Simulation summary

Compound	Space group	Case	Functional	Result
ScRuGe(11-21)	P-62m, no. 189	RuGe termination above Sc and, on the other side, 2 Ge termination above 2 Sc	r2SCAN	mean specific surface energy 1.80 J m-2; mean tensile surface stress averaged over in-plane directions 1.6 N/m
MgMnGa4Se8(110)	P-4, no. 81	a half-occupied layer of Ga2Se4 termination above MgMnGa2Se4	r2SCAN+rVV10	mean specific surface energy 0.73 J m-2; height of occupied surface states above the valence-band maximum (VBM) 0.88 eV; mean tensile surface stress averaged over in-plane directions 0.4 N/m
Sr2Cu3O4Cl2(112)	I4/mmm, no. 139	Cu2O2 termination above Sr and, on the other side, Sr termination above CuO2Cl2	r2SCAN	mean specific surface energy 0.80 J m-2; mean tensile surface stress averaged over in-plane directions 1.4 N/m
CaNi2P2(001)	I4/mmm, no. 139	Ca termination above P and, on the other side, P termination above 2 Ni	r2SCAN	mean specific surface energy 1.27 J m-2; mean tensile surface stress averaged over in-plane directions 0.9 N/m
Mn11Pd21(111)	P4/mmm, no. 123	Mn7Pd9 termination above Mn4Pd12 and, on the other side, Mn4Pd12 termination above Mn7Pd9	r2SCAN	mean specific surface energy 1.52 J m-2; mean tensile surface stress averaged over in-plane directions 1.4 N/m
Nb5Ge(110)	Cmmm, no. 65	Ge termination above Nb and, on the other side, Nb termination above Nb and Nb	r2SCAN	mean specific surface energy 2.28 J m-2; mean tensile surface stress averaged over in-plane directions 3.2 N/m
Y6VO12	R-3	(10-11) surface, ending in O over V and, on the other side, ending in O over Y	r2SCAN	mean specific surface energy 1.03 J m-2; mean tensile surface stress averaged over in-plane directions -0.7 N/m
gamma-Ni31Si12(10-11)	-	a half-occupied layer of Ni termination above Ni and, on the other side, a half-occupied layer of Ni termination above NiSi	r2SCAN	mean specific surface energy 2.29 J m-2; mean tensile surface stress averaged over in-plane directions 2.4 N/m